r2SCAN, from the optical spectrum predicts that HfTa₃C₂ (P3̄m1, no. 164) has a free-carrier plasma frequency ωp of 3.85 eV.

r2SCAN+DMFT at 600 K with no U on the anions and a fixed double counting predicts that CaFe₄Sb₁₂ skutterudite has a DMFT luminous transmittance of a 10 nm thick metallic film of 12 %, a paramagnetic gap from the DMFT optics calculation of 0.0 eV, a DMFT optical conductivity integrated up to 0.5 eV, normalized to the band-structure value of 76 %, a DMFT-calculated linear absorption coefficient for 5000 nm light of 14.3 per μm, a DMFT reflectance at 5000 nm of 71 % and a DMFT solar absorptance of a flat surface of 44.1 %. Experimentally, it has a band gap of 0 eV (filled skutterudite, a metal, no gap).

HSE predicts that Mg₂ZnS₃ (Cc, no. 9) has a lattice thermal conductivity along the most conductive direction at 300 K from the Boltzmann transport equation with HSE06 of 13.96 W/m·K.

r2SCANh predicts that CaLaMgTaO₆ (P2₁, no. 4) has a calculated VBM–CBM gap of 5.79 eV.